Relaxed structures from a DFT study of these cases:
- a 2-atom Mg cluster on bare CoSi2(111), ending in a Si-Co-Si trilayer
- a single Mg adatom on bare CoSi2(111), ending in a Si-Co-Si trilayer
- a 3-atom Mg cluster on bare CoSi2(111), ending in a Si-Co-Si trilayer
- a 4-atom Mg cluster on bare CoSi2(111), ending in a Si-Co-Si trilayer
- a 5-atom Mg cluster on bare CoSi2(111), ending in a Si-Co-Si trilayer
- a 6-atom Mg cluster on bare CoSi2(111), ending in a Si-Co-Si trilayer

They can include metastable forms and reference structures, such as a clean host or a free molecule. Learned potentials proposed many of the starting structures, and made any amorphous part.

A slab (Co27MgSi54), relaxed in r2SCAN+rVV10 with the first 27 atoms held:
82
Lattice="11.2586 0 0 -5.6293 9.7502 0 0 0 26.1" pbc="T T F"
Si 0 0 2
Si 3.753 0 2
Si 7.506 0 2
Si -1.876 3.25 2
Si 1.876 3.25 2
Si 5.629 3.25 2
Si -3.753 6.5 2
Si 0 6.5 2
Si 3.753 6.5 2
Co 0 2.167 2.766
Co 3.753 2.167 2.766
Co 7.506 2.167 2.766
Co -1.876 5.417 2.766
Co 1.876 5.417 2.766
Co 5.629 5.417 2.766
Co -3.753 8.667 2.766
Co 0 8.667 2.766
Co 3.753 8.667 2.766
Si 1.876 1.083 3.532
Si 5.629 1.083 3.532
Si 9.382 1.083 3.532
Si 0 4.333 3.532
Si 3.753 4.333 3.532
Si 7.506 4.333 3.532
Si -1.876 7.584 3.532
Si 1.876 7.584 3.532
Si 5.629 7.584 3.532
Si -0.011 2.173 5.037
Si 3.766 2.173 5.037
Si 7.506 2.167 5.028
Si -1.876 5.416 5.028
Si 1.877 5.419 5.027
Si 5.631 5.416 5.028
Si -3.752 8.652 5.037
Si 0.003 8.665 5.028
Si 3.751 8.665 5.027
Co 1.877 1.083 5.819
Co 7.507 4.333 5.845
Co 1.877 7.583 5.85
Co 5.642 1.079 5.86
Co 9.371 1.079 5.86
Co -0.002 4.345 5.86
Co 3.757 4.345 5.86
Co -1.867 7.574 5.86
Co 5.621 7.574 5.86
Si 0.002 0 6.644
Si 3.752 0 6.644
Si 1.877 3.248 6.644
Si 7.507 0.001 6.692
Si 5.634 3.252 6.659
Si 9.379 3.252 6.659
Si 0 6.499 6.692
Si 3.755 6.499 6.692
Si 7.507 6.495 6.659
Si 1.878 1.082 8.101
Si 7.507 4.332 8.14
Si 1.878 7.583 8.083
Si 5.642 1.081 8.157
Si 9.372 1.081 8.157
Si -0.003 4.343 8.156
Si 3.759 4.344 8.156
Si -1.868 7.573 8.157
Si 5.623 7.573 8.156
Co 0.028 0.014 8.93
Co 3.728 0.014 8.931
Co 1.878 3.218 8.93
Co -1.876 3.25 8.951
Co 5.632 3.25 8.951
Co -3.752 6.498 8.951
Co 0.038 6.52 9.031
Co 3.718 6.52 9.031
Co 1.878 9.707 9.031
Si 0.001 2.166 9.604
Si 3.755 2.166 9.604
Si 7.507 2.169 9.622
Si 1.878 5.296 9.626
Si -1.878 5.414 9.622
Si 5.634 5.414 9.623
Si -3.751 8.665 9.604
Si -0.102 8.726 9.626
Si 3.858 8.726 9.626
Mg 1.878 7.582 10.877

A slab (Co27MgSi54), relaxed in RPBE with the first 27 atoms held:
82
Lattice="11.2586 0 0 -5.6293 9.7502 0 0 0 26.1" pbc="T T F"
Si 0 0 2
Si 3.753 0 2
Si 7.506 0 2
Si -1.876 3.25 2
Si 1.876 3.25 2
Si 5.629 3.25 2
Si -3.753 6.5 2
Si 0 6.5 2
Si 3.753 6.5 2
Co 0 2.167 2.766
Co 3.753 2.167 2.766
Co 7.506 2.167 2.766
Co -1.876 5.417 2.766
Co 1.876 5.417 2.766
Co 5.629 5.417 2.766
Co -3.753 8.667 2.766
Co 0 8.667 2.766
Co 3.753 8.667 2.766
Si 1.876 1.083 3.532
Si 5.629 1.083 3.532
Si 9.382 1.083 3.532
Si 0 4.333 3.532
Si 3.753 4.333 3.532
Si 7.506 4.333 3.532
Si -1.876 7.584 3.532
Si 1.876 7.584 3.532
Si 5.629 7.584 3.532
Si -0.011 2.173 5.067
Si 3.764 2.173 5.067
Si 7.506 2.168 5.058
Si -1.878 5.416 5.058
Si 1.876 5.417 5.06
Si 5.631 5.416 5.057
Si -3.753 8.654 5.067
Si 0.001 8.666 5.06
Si 3.752 8.666 5.06
Co 1.876 1.083 5.884
Co 5.639 1.08 5.935
Co 9.372 1.08 5.935
Co -0.002 4.344 5.935
Co 3.755 4.344 5.935
Co 7.506 4.333 5.919
Co -1.869 7.576 5.935
Co 1.876 7.583 5.925
Co 5.621 7.576 5.935
Si 0.004 0.002 6.763
Si 3.749 0.002 6.763
Si 7.506 0.003 6.803
Si 1.876 3.245 6.763
Si 5.633 3.252 6.779
Si 9.379 3.252 6.779
Si -0.003 6.499 6.802
Si 3.755 6.499 6.802
Si 7.506 6.496 6.779
Si 1.877 1.083 8.205
Si 1.876 7.583 8.205
Si 5.64 1.084 8.276
Si 9.371 1.083 8.276
Si -0.006 4.343 8.276
Si 3.758 4.343 8.276
Si 7.506 4.333 8.257
Si -1.871 7.574 8.276
Si 5.624 7.574 8.276
Co 0.035 0.02 9.099
Co 3.718 0.02 9.099
Co 1.876 3.209 9.099
Co 5.631 3.251 9.126
Co 9.38 3.251 9.126
Co 7.506 6.498 9.126
Co 0.039 6.523 9.202
Co 3.713 6.523 9.202
Co 1.876 9.705 9.202
Si -0.004 2.169 9.821
Si 3.757 2.169 9.821
Si 7.506 2.17 9.832
Si 1.876 5.28 9.822
Si -1.879 5.415 9.832
Si 5.632 5.415 9.832
Si -3.753 8.662 9.821
Si -0.118 8.735 9.822
Si 3.871 8.735 9.822
Mg 1.876 7.583 11.07

A slab (Co27Mg2Si54), relaxed in r2SCAN+rVV10 with the first 27 atoms held:
83
Lattice="11.2586 0 0 -5.6293 9.7502 0 0 0 26.1" pbc="T T F"
Si 0 0 2
Si 3.753 0 2
Si 7.506 0 2
Si -1.876 3.25 2
Si 1.876 3.25 2
Si 5.629 3.25 2
Si -3.753 6.5 2
Si 0 6.5 2
Si 3.753 6.5 2
Co 0 2.167 2.766
Co 3.753 2.167 2.766
Co 7.506 2.167 2.766
Co -1.876 5.417 2.766
Co 1.876 5.417 2.766
Co 5.629 5.417 2.766
Co -3.753 8.667 2.766
Co 0 8.667 2.766
Co 3.753 8.667 2.766
Si 1.876 1.083 3.532
Si 5.629 1.083 3.532
Si 9.382 1.083 3.532
Si 0 4.333 3.532
Si 3.753 4.333 3.532
Si 7.506 4.333 3.532
Si -1.876 7.584 3.532
Si 1.876 7.584 3.532
Si 5.629 7.584 3.532
Si 0.001 2.166 5.025
Si 3.755 2.152 5.029
Si 7.506 2.165 5.022
Si -1.874 5.417 5.022
Si 1.868 5.421 5.029
Si 5.636 5.413 5.037
Si -3.739 8.672 5.029
Si 0 8.667 5.021
Si 3.745 8.672 5.03
Co 3.745 4.321 5.83
Co 5.636 7.596 5.83
Co 1.875 1.084 5.871
Co 5.638 1.074 5.859
Co 9.381 1.091 5.858
Co -0.007 4.331 5.858
Co 7.52 4.325 5.865
Co -1.864 7.58 5.859
Co 1.864 7.59 5.866
Si 5.627 3.246 6.643
Si -3.751 6.504 6.644
Si 3.758 6.497 6.617
Si 1.879 3.248 6.672
Si 9.379 3.252 6.691
Si -0.001 6.503 6.682
Si -5.627 9.749 6.672
Si -1.869 9.746 6.662
Si 1.874 9.749 6.682
Si 9.376 1.092 8.092
Si -0.011 4.334 8.092
Si 3.75 4.316 8.111
Si 5.642 7.594 8.111
Si 1.889 1.076 8.159
Si 5.638 1.071 8.152
Si 7.517 4.327 8.157
Si -1.861 7.582 8.152
Si 1.865 7.59 8.155
Co 5.608 3.26 8.934
Co 3.789 6.479 8.891
Co 7.486 6.513 8.934
Co 7.54 0.012 9.026
Co 1.868 3.282 9.011
Co 0.007 6.464 9.026
Co -1.872 9.748 8.963
Co 5.597 9.741 9.011
Co -1.845 3.232 9.084
Si 0.094 2.112 9.574
Si 3.762 2.166 9.605
Si 7.408 2.218 9.608
Si 5.632 5.415 9.585
Si -1.97 5.475 9.608
Si 1.99 5.478 9.582
Si 3.756 8.537 9.582
Si -3.748 8.659 9.605
Si -0.004 8.669 9.617
Mg 9.356 1.028 10.86
Mg 0.034 4.383 10.86

A slab (Co27Mg2Si54), relaxed in RPBE with the first 27 atoms held:
83
Lattice="11.2586 0 0 -5.6293 9.7502 0 0 0 26.1" pbc="T T F"
Si 0 0 2
Si 3.753 0 2
Si 7.506 0 2
Si -1.876 3.25 2
Si 1.876 3.25 2
Si 5.629 3.25 2
Si -3.753 6.5 2
Si 0 6.5 2
Si 3.753 6.5 2
Co 0 2.167 2.766
Co 3.753 2.167 2.766
Co 7.506 2.167 2.766
Co -1.876 5.417 2.766
Co 1.876 5.417 2.766
Co 5.629 5.417 2.766
Co -3.753 8.667 2.766
Co 0 8.667 2.766
Co 3.753 8.667 2.766
Si 1.876 1.083 3.532
Si 5.629 1.083 3.532
Si 9.382 1.083 3.532
Si 0 4.333 3.532
Si 3.753 4.333 3.532
Si 7.506 4.333 3.532
Si -1.876 7.584 3.532
Si 1.876 7.584 3.532
Si 5.629 7.584 3.532
Si 0.001 2.166 5.061
Si 3.755 2.153 5.057
Si 7.504 2.167 5.055
Si -1.878 5.418 5.055
Si 1.869 5.422 5.062
Si 5.634 5.414 5.066
Si -3.74 8.672 5.057
Si -0.001 8.667 5.051
Si 3.744 8.671 5.062
Co 1.876 1.084 5.947
Co 5.636 1.076 5.935
Co 9.379 1.091 5.936
Co -0.009 4.332 5.936
Co 3.744 4.321 5.898
Co 7.517 4.327 5.942
Co -1.866 7.581 5.935
Co 1.863 7.591 5.944
Co 5.636 7.597 5.898
Si 3.76 6.496 6.73
Si 7.502 0 6.791
Si 1.878 3.25 6.779
Si 5.625 3.248 6.759
Si 9.377 3.253 6.798
Si -3.753 6.505 6.759
Si -0.002 6.503 6.791
Si -5.628 9.749 6.779
Si -1.869 9.746 6.778
Si 9.374 1.095 8.219
Si -0.014 4.335 8.219
Si 3.747 4.317 8.217
Si 5.641 7.596 8.218
Si 1.889 1.076 8.277
Si 5.635 1.072 8.27
Si 7.513 4.329 8.277
Si -1.864 7.584 8.27
Si 1.863 7.591 8.276
Co 3.795 6.476 9.05
Co 5.599 3.264 9.101
Co 7.478 6.519 9.101
Co -1.874 9.749 9.135
Co 7.539 0.015 9.196
Co 1.87 3.288 9.174
Co 0.003 6.464 9.196
Co 5.593 9.737 9.174
Co -1.847 3.233 9.263
Si 0.102 2.107 9.758
Si 3.759 2.165 9.808
Si 7.396 2.226 9.804
Si 5.634 5.414 9.794
Si -1.983 5.482 9.804
Si 1.996 5.487 9.777
Si 3.752 8.528 9.777
Si -3.749 8.663 9.808
Si -0.005 8.67 9.815
Mg 9.356 1.031 11.069
Mg 0.032 4.383 11.069

A slab (Co27Mg3Si54), relaxed in r2SCAN+rVV10 with the first 27 atoms held:
84
Lattice="11.2586 0 0 -5.6293 9.7502 0 0 0 26.1" pbc="T T F"
Si 0 0 2
Si 3.753 0 2
Si 7.506 0 2
Si -1.876 3.25 2
Si 1.876 3.25 2
Si 5.629 3.25 2
Si -3.753 6.5 2
Si 0 6.5 2
Si 3.753 6.5 2
Co 0 2.167 2.766
Co 3.753 2.167 2.766
Co 7.506 2.167 2.766
Co -1.876 5.417 2.766
Co 1.876 5.417 2.766
Co 5.629 5.417 2.766
Co -3.753 8.667 2.766
Co 0 8.667 2.766
Co 3.753 8.667 2.766
Si 1.876 1.083 3.532
Si 5.629 1.083 3.532
Si 9.382 1.083 3.532
Si 0 4.333 3.532
Si 3.753 4.333 3.532
Si 7.506 4.333 3.532
Si -1.876 7.584 3.532
Si 1.876 7.584 3.532
Si 5.629 7.584 3.532
Si 0.011 2.169 5.023
Si 3.752 2.155 5.022
Si 7.499 2.168 5.027
Si -1.874 5.417 5.02
Si 1.874 5.412 5.028
Si 5.636 5.421 5.024
Si -3.752 8.667 5.016
Si -0.008 8.67 5.023
Si 3.758 8.664 5.029
Co 9.387 1.093 5.833
Co 3.762 4.323 5.832
Co 1.865 7.586 5.841
Co 1.879 1.072 5.869
Co 5.624 1.08 5.877
Co -0.006 4.334 5.875
Co 7.512 4.338 5.865
Co -1.884 7.58 5.856
Co 5.645 7.585 5.872
Si 1.887 3.247 6.639
Si 3.748 6.493 6.615
Si 1.881 9.747 6.643
Si 0.002 0.001 6.659
Si 5.624 3.249 6.655
Si -1.871 3.251 6.666
Si -3.755 6.503 6.671
Si 0.002 6.502 6.656
Si -1.881 9.748 6.667
Si 9.397 1.094 8.054
Si 3.759 4.315 8.107
Si 7.507 4.342 8.095
Si -1.889 7.584 8.087
Si 1.868 7.576 8.114
Si 1.885 1.075 8.153
Si 5.609 1.078 8.153
Si 0.015 4.329 8.152
Si 5.639 7.581 8.152
Co 1.903 3.258 8.943
Co 3.725 6.476 8.898
Co 7.57 0 8.972
Co 11.209 0.024 9.005
Co 5.64 3.274 9.002
Co -0.009 6.529 9.002
Co -1.874 9.716 9.025
Co 9.356 3.211 9.061
Co -3.729 6.483 9.075
Si 7.421 2.106 9.521
Si -1.791 5.367 9.538
Si 0.097 2.213 9.577
Si 3.746 2.174 9.588
Si 1.887 5.411 9.575
Si 5.522 5.466 9.568
Si 3.754 8.54 9.555
Si -3.835 8.718 9.577
Si 0.101 8.718 9.558
Mg 9.404 1.032 10.823
Mg 7.453 4.328 10.849
Mg -1.846 7.62 10.846

A slab (Co27Mg3Si54), relaxed in RPBE with the first 27 atoms held:
84
Lattice="11.2586 0 0 -5.6293 9.7502 0 0 0 26.1" pbc="T T F"
Si 0 0 2
Si 3.753 0 2
Si 7.506 0 2
Si -1.876 3.25 2
Si 1.876 3.25 2
Si 5.629 3.25 2
Si -3.753 6.5 2
Si 0 6.5 2
Si 3.753 6.5 2
Co 0 2.167 2.766
Co 3.753 2.167 2.766
Co 7.506 2.167 2.766
Co -1.876 5.417 2.766
Co 1.876 5.417 2.766
Co 5.629 5.417 2.766
Co -3.753 8.667 2.766
Co 0 8.667 2.766
Co 3.753 8.667 2.766
Si 1.876 1.083 3.532
Si 5.629 1.083 3.532
Si 9.382 1.083 3.532
Si 0 4.333 3.532
Si 3.753 4.333 3.532
Si 7.506 4.333 3.532
Si -1.876 7.584 3.532
Si 1.876 7.584 3.532
Si 5.629 7.584 3.532
Si -3.754 8.668 5.049
Si 0.01 2.171 5.055
Si 3.751 2.156 5.051
Si 7.497 2.169 5.063
Si -1.874 5.416 5.055
Si 1.873 5.413 5.056
Si 5.634 5.421 5.056
Si -0.009 8.671 5.055
Si 3.757 8.663 5.062
Co 1.878 1.074 5.947
Co 9.387 1.093 5.905
Co 3.761 4.323 5.901
Co 7.51 4.339 5.947
Co -1.885 7.582 5.936
Co 1.864 7.586 5.911
Co 5.621 1.081 5.955
Co -0.004 4.335 5.952
Co 5.642 7.586 5.95
Si 1.888 3.248 6.748
Si 3.746 6.492 6.721
Si 1.881 9.748 6.744
Si 0 0.002 6.763
Si -1.872 3.252 6.769
Si 5.623 3.251 6.76
Si -3.755 6.503 6.776
Si 0 6.503 6.761
Si -1.883 9.748 6.772
Si 9.396 1.097 8.17
Si 3.759 4.316 8.213
Si 7.505 4.344 8.223
Si -1.892 7.585 8.212
Si 1.867 7.578 8.222
Si 1.883 1.077 8.27
Si 5.605 1.08 8.269
Si 0.015 4.33 8.267
Si 5.638 7.582 8.27
Co 7.574 -0.001 9.124
Co 1.907 3.262 9.104
Co 3.718 6.473 9.051
Co 11.203 0.029 9.167
Co 9.357 3.206 9.229
Co 5.632 3.279 9.164
Co -0.006 6.533 9.163
Co -1.876 9.718 9.194
Co -3.731 6.484 9.252
Si 7.408 2.105 9.704
Si -1.785 5.362 9.721
Si 3.755 8.531 9.745
Si 0.105 8.724 9.742
Si 0.105 2.22 9.768
Si 3.746 2.172 9.78
Si 1.882 5.413 9.768
Si 5.517 5.474 9.758
Si -3.845 8.723 9.764
Mg 9.4 1.036 11.032
Mg 7.455 4.329 11.069
Mg -1.846 7.62 11.056

A slab (Co27Mg4Si54), relaxed in r2SCAN+rVV10 with the first 27 atoms held:
85
Lattice="11.2586 0 0 -5.6293 9.7502 0 0 0 26.1" pbc="T T F"
Si 0 0 2
Si 3.753 0 2
Si 7.506 0 2
Si -1.876 3.25 2
Si 1.876 3.25 2
Si 5.629 3.25 2
Si -3.753 6.5 2
Si 0 6.5 2
Si 3.753 6.5 2
Co 0 2.167 2.766
Co 3.753 2.167 2.766
Co 7.506 2.167 2.766
Co -1.876 5.417 2.766
Co 1.876 5.417 2.766
Co 5.629 5.417 2.766
Co -3.753 8.667 2.766
Co 0 8.667 2.766
Co 3.753 8.667 2.766
Si 1.876 1.083 3.532
Si 5.629 1.083 3.532
Si 9.382 1.083 3.532
Si 0 4.333 3.532
Si 3.753 4.333 3.532
Si 7.506 4.333 3.532
Si -1.876 7.584 3.532
Si 1.876 7.584 3.532
Si 5.629 7.584 3.532
Si 0.001 2.166 5.025
Si 3.741 2.172 5.032
Si 7.52 2.171 5.033
Si -1.873 5.402 5.033
Si 1.874 5.403 5.033
Si 5.629 5.417 5.031
Si -3.763 8.674 5.032
Si 0.001 8.666 5.045
Si 3.763 8.676 5.033
Co 5.627 1.105 5.832
Co -1.897 7.574 5.832
Co 1.892 7.574 5.831
Co 1.862 1.091 5.865
Co 9.395 1.093 5.862
Co -0.002 4.317 5.862
Co 3.749 4.334 5.86
Co 7.502 4.335 5.859
Co 5.627 7.586 5.861
Si 3.747 0.003 6.586
Si 7.501 0.003 6.584
Si 1.865 3.251 6.65
Si 5.622 3.252 6.643
Si 9.38 3.251 6.647
Si -0.005 6.503 6.583
Si 3.747 6.504 6.642
Si 7.5 6.505 6.643
Si -0.007 0.01 6.65
Si 1.859 1.094 8.146
Si 5.631 1.099 8.102
Si 9.401 1.094 8.144
Si 0 4.311 8.144
Si 3.741 4.327 8.09
Si 7.517 4.327 8.088
Si -1.89 7.574 8.102
Si 1.891 7.575 8.102
Si 5.629 7.597 8.09
Co -0.002 6.525 8.869
Co -1.857 9.739 8.871
Co 1.854 9.739 8.87
Co 1.899 3.267 9.021
Co 5.627 3.261 9.041
Co 9.354 3.266 9.015
Co 3.757 6.498 9.042
Co 7.495 6.496 9.041
Co 5.626 9.723 9.021
Si 3.75 2.059 9.549
Si 5.622 5.421 9.457
Si -3.661 8.723 9.549
Si -0.005 8.67 9.518
Si 7.497 2.059 9.551
Si -0.007 2.171 9.584
Si -1.787 5.478 9.551
Si 1.778 5.478 9.552
Si 3.65 8.721 9.552
Mg 3.676 4.288 10.917
Mg 7.569 4.298 10.906
Mg 5.63 7.67 10.916
Mg 5.59 5.437 13.095

A slab (Co27Mg4Si54), relaxed in r2SCAN+rVV10 with the first 27 atoms held:
85
Lattice="11.2586 0 0 -5.6293 9.7502 0 0 0 26.1" pbc="T T F"
Si 0 0 2
Si 3.753 0 2
Si 7.506 0 2
Si -1.876 3.25 2
Si 1.876 3.25 2
Si 5.629 3.25 2
Si -3.753 6.5 2
Si 0 6.5 2
Si 3.753 6.5 2
Co 0 2.167 2.766
Co 3.753 2.167 2.766
Co 7.506 2.167 2.766
Co -1.876 5.417 2.766
Co 1.876 5.417 2.766
Co 5.629 5.417 2.766
Co -3.753 8.667 2.766
Co 0 8.667 2.766
Co 3.753 8.667 2.766
Si 1.876 1.083 3.532
Si 5.629 1.083 3.532
Si 9.382 1.083 3.532
Si 0 4.333 3.532
Si 3.753 4.333 3.532
Si 7.506 4.333 3.532
Si -1.876 7.584 3.532
Si 1.876 7.584 3.532
Si 5.629 7.584 3.532
Si 0.004 2.16 5.024
Si 3.75 2.163 5.024
Si 7.51 2.172 5.023
Si -1.883 5.422 5.019
Si 1.877 5.421 5.024
Si 5.634 5.414 5.024
Si -3.743 8.669 5.019
Si -0.001 8.657 5.019
Si 3.747 8.666 5.023
Co 5.636 1.076 5.831
Co -0.009 4.331 5.831
Co 3.753 4.333 5.85
Co 5.633 7.592 5.831
Co 1.877 1.079 5.88
Co 9.383 1.083 5.87
Co 7.51 4.335 5.88
Co -1.876 7.583 5.877
Co 1.873 7.586 5.88
Si 5.625 3.245 6.622
Si -1.876 3.255 6.638
Si 1.875 3.256 6.622
Si -3.754 6.507 6.637
Si -0.006 6.495 6.637
Si 3.759 6.498 6.622
Si -5.624 9.747 6.638
Si -1.869 9.748 6.637
Si 1.872 9.747 6.638
Si 5.634 1.065 8.048
Si -0.016 4.338 8.048
Si 5.643 7.595 8.048
Si 1.89 1.073 8.143
Si 9.383 1.083 8.092
Si 3.753 4.333 8.111
Si 7.509 4.349 8.143
Si -1.876 7.583 8.147
Si 1.862 7.577 8.143
Co 3.799 0.025 9.002
Co 7.491 0.037 9.049
Co -1.836 3.245 9.048
Co 5.605 3.199 8.962
Co 1.845 3.297 8.962
Co 0 6.447 9.002
Co 3.81 6.504 8.963
Co 7.461 6.527 9.002
Co 5.606 9.718 9.048
Si 0.084 2.125 9.49
Si 3.663 2.22 9.522
Si 7.5 2.26 9.49
Si 5.628 5.312 9.522
Si -1.953 5.467 9.541
Si 1.968 5.467 9.522
Si -0.005 8.575 9.541
Si 3.675 8.614 9.491
Si -3.671 8.707 9.54
Mg 5.589 1.093 10.813
Mg 9.382 1.083 10.847
Mg 0.029 4.363 10.813
Mg 5.642 7.543 10.813

A slab (Co27Mg4Si54, net moment 0.2 μB), relaxed in r2SCAN+rVV10 with the first 27 atoms held:
85
Lattice="11.2586 0 0 -5.6293 9.7502 0 0 0 26.1" pbc="T T F"
Si 0 0 2
Si 3.753 0 2
Si 7.506 0 2
Si -1.876 3.25 2
Si 1.876 3.25 2
Si 5.629 3.25 2
Si -3.753 6.5 2
Si 0 6.5 2
Si 3.753 6.5 2
Co 0 2.167 2.766
Co 3.753 2.167 2.766
Co 7.506 2.167 2.766
Co -1.876 5.417 2.766
Co 1.876 5.417 2.766
Co 5.629 5.417 2.766
Co -3.753 8.667 2.766
Co 0 8.667 2.766
Co 3.753 8.667 2.766
Si 1.876 1.083 3.532
Si 5.629 1.083 3.532
Si 9.382 1.083 3.532
Si 0 4.333 3.532
Si 3.753 4.333 3.532
Si 7.506 4.333 3.532
Si -1.876 7.584 3.532
Si 1.876 7.584 3.532
Si 5.629 7.584 3.532
Si 0.001 2.166 5.026
Si 3.753 2.166 5.026
Si 7.506 2.169 5.023
Si -1.884 5.421 5.026
Si 1.877 5.416 5.026
Si 5.638 5.421 5.026
Si -3.752 8.657 5.026
Si -0.002 8.665 5.023
Si 3.756 8.665 5.023
Co 1.877 1.066 5.844
Co -0.013 4.341 5.844
Co 3.768 4.341 5.844
Co 5.63 1.083 5.851
Co 9.383 1.083 5.851
Co 7.506 4.331 5.876
Co -1.874 7.584 5.876
Co 1.877 7.583 5.851
Co 5.628 7.584 5.876
Si 1.877 3.249 6.596
Si 7.506 0 6.654
Si -1.876 3.253 6.655
Si 5.63 3.253 6.655
Si -3.752 6.5 6.671
Si -0.002 6.498 6.655
Si 3.756 6.498 6.655
Si -5.626 9.748 6.655
Si -1.878 9.748 6.655
Si 1.877 1.058 8.118
Si 5.641 1.077 8.089
Si 9.373 1.077 8.089
Si -0.02 4.345 8.118
Si 3.775 4.345 8.117
Si 1.877 7.595 8.089
Si 7.507 4.339 8.162
Si -1.881 7.58 8.162
Si 5.636 7.58 8.162
Co 1.877 3.249 8.861
Co -0.009 0.027 8.997
Co 3.765 0.027 8.998
Co 7.507 -0.001 9.029
Co -1.857 3.227 8.998
Co 5.612 3.227 8.997
Co -3.752 6.5 8.993
Co 0.03 6.495 8.998
Co 3.725 6.495 8.997
Si 0.098 2.222 9.538
Si 3.656 2.222 9.538
Si 7.507 2.229 9.549
Si 1.877 5.304 9.538
Si -0.053 8.635 9.549
Si 3.808 8.635 9.549
Si -1.87 5.413 9.591
Si 5.624 5.413 9.591
Si -3.752 8.673 9.591
Mg 5.547 1.131 10.947
Mg 9.466 1.13 10.947
Mg 1.878 7.487 10.947
Mg 1.875 9.748 13.093

A slab (Co27Mg4Si54, net moment 0.2 μB), relaxed in r2SCAN+rVV10 with the first 27 atoms held:
85
Lattice="11.2586 0 0 -5.6293 9.7502 0 0 0 26.1" pbc="T T F"
Si 0 0 2
Si 3.753 0 2
Si 7.506 0 2
Si -1.876 3.25 2
Si 1.876 3.25 2
Si 5.629 3.25 2
Si -3.753 6.5 2
Si 0 6.5 2
Si 3.753 6.5 2
Co 0 2.167 2.766
Co 3.753 2.167 2.766
Co 7.506 2.167 2.766
Co -1.876 5.417 2.766
Co 1.876 5.417 2.766
Co 5.629 5.417 2.766
Co -3.753 8.667 2.766
Co 0 8.667 2.766
Co 3.753 8.667 2.766
Si 1.876 1.083 3.532
Si 5.629 1.083 3.532
Si 9.382 1.083 3.532
Si 0 4.333 3.532
Si 3.753 4.333 3.532
Si 7.506 4.333 3.532
Si -1.876 7.584 3.532
Si 1.876 7.584 3.532
Si 5.629 7.584 3.532
Si 0.004 2.164 5.022
Si 3.755 2.155 5.026
Si 7.505 2.164 5.022
Si -1.875 5.418 5.021
Si 1.877 5.415 5.025
Si 5.632 5.415 5.026
Si -3.742 8.671 5.026
Si -0.008 8.671 5.026
Si 3.754 8.666 5.026
Co 3.754 4.316 5.843
Co 1.863 7.591 5.843
Co 5.645 7.591 5.843
Co 1.876 1.083 5.875
Co 5.632 1.084 5.875
Co 9.383 1.083 5.851
Co 0.001 4.332 5.852
Co 7.508 4.332 5.852
Co -1.875 7.58 5.875
Si 3.753 6.5 6.6
Si 3.754 -0.001 6.674
Si -1.875 3.249 6.661
Si 1.88 3.248 6.659
Si 5.628 3.248 6.659
Si -3.752 6.502 6.66
Si 0.001 6.502 6.659
Si -5.626 9.748 6.659
Si 1.875 9.748 6.659
Si 9.383 1.094 8.091
Si -0.009 4.326 8.091
Si 3.754 4.308 8.117
Si 7.518 4.326 8.092
Si 1.856 7.595 8.117
Si 5.652 7.595 8.117
Si 1.884 1.079 8.163
Si 5.625 1.079 8.163
Si -1.875 7.588 8.164
Co 3.754 6.499 8.863
Co -1.875 3.248 9.035
Co 1.868 3.276 9
Co 5.641 3.276 9
Co 0.02 6.476 9
Co 7.488 6.476 9.001
Co -1.875 9.749 8.996
Co 1.907 9.744 8.999
Co 5.602 9.744 9
Si 1.975 5.472 9.541
Si 5.532 5.472 9.541
Si 3.754 8.554 9.541
Si 0.056 2.134 9.553
Si 7.453 2.134 9.554
Si 3.754 2.173 9.597
Si -1.876 5.478 9.556
Si -3.758 8.662 9.596
Si 0.008 8.662 9.597
Mg 9.384 0.989 10.952
Mg 0.085 4.378 10.953
Mg 7.42 4.38 10.954
Mg 9.376 3.257 13.096

A slab (Co27Mg4Si54, net moment 0.5 μB), relaxed in RPBE with the first 27 atoms held:
85
Lattice="11.2586 0 0 -5.6293 9.7502 0 0 0 26.1" pbc="T T F"
Si 0 0 2
Si 3.753 0 2
Si 7.506 0 2
Si -1.876 3.25 2
Si 1.876 3.25 2
Si 5.629 3.25 2
Si -3.753 6.5 2
Si 0 6.5 2
Si 3.753 6.5 2
Co 0 2.167 2.766
Co 3.753 2.167 2.766
Co 7.506 2.167 2.766
Co -1.876 5.417 2.766
Co 1.876 5.417 2.766
Co 5.629 5.417 2.766
Co -3.753 8.667 2.766
Co 0 8.667 2.766
Co 3.753 8.667 2.766
Si 1.876 1.083 3.532
Si 5.629 1.083 3.532
Si 9.382 1.083 3.532
Si 0 4.333 3.532
Si 3.753 4.333 3.532
Si 7.506 4.333 3.532
Si -1.876 7.584 3.532
Si 1.876 7.584 3.532
Si 5.629 7.584 3.532
Si 0.004 2.16 5.055
Si 3.748 2.165 5.054
Si 7.51 2.173 5.055
Si -1.884 5.423 5.05
Si 1.877 5.421 5.054
Si 5.633 5.413 5.054
Si -3.744 8.67 5.05
Si -0.001 8.657 5.05
Si 3.745 8.667 5.055
Co 5.634 1.077 5.902
Co 9.382 1.083 5.947
Co -0.008 4.332 5.902
Co 3.753 4.333 5.925
Co 5.632 7.591 5.902
Co 1.878 1.079 5.957
Co 7.509 4.337 5.957
Co -1.876 7.583 5.958
Co 1.872 7.584 5.957
Si 5.625 3.244 6.733
Si -1.876 3.254 6.746
Si 1.874 3.257 6.733
Si -3.756 6.508 6.747
Si -0.005 6.493 6.747
Si 3.76 6.499 6.733
Si -5.627 9.748 6.746
Si -1.868 9.749 6.747
Si 1.873 9.749 6.746
Si 5.636 1.068 8.165
Si 9.382 1.083 8.224
Si -0.017 4.336 8.165
Si 3.753 4.333 8.229
Si 5.64 7.596 8.165
Si 1.889 1.073 8.261
Si 7.508 4.349 8.26
Si -1.876 7.583 8.271
Si 1.862 7.578 8.261
Co 5.604 3.196 9.123
Co 1.842 3.3 9.123
Co 3.813 6.505 9.123
Co 3.807 0.03 9.166
Co 7.484 0.043 9.205
Co -1.828 3.248 9.205
Co -0.001 6.438 9.166
Co 7.452 6.532 9.166
Co 5.603 9.71 9.205
Si 0.08 2.109 9.681
Si 3.658 2.223 9.72
Si 7.515 2.265 9.681
Si 5.628 5.306 9.72
Si -1.963 5.467 9.734
Si 1.973 5.471 9.72
Si 0 8.567 9.734
Si 3.663 8.627 9.681
Si -3.666 8.716 9.734
Mg 5.608 1.095 11.04
Mg 0.02 4.346 11.04
Mg 5.63 7.56 11.04
Mg 9.382 1.083 11.184
